Task: estimate the PBEsol+D3 result for monoclinic Mg₂Hg₆SeSTe₆ [Pm].
Answer: computed E_gap 0.00 eV

Q: What does rev-vdW-DF2 give for the (110) surface of tetragonal Ni₂CuAl₃ [P4/mmm] (8.2 Å thin film)?
A: The work function φ is 4.86 eV.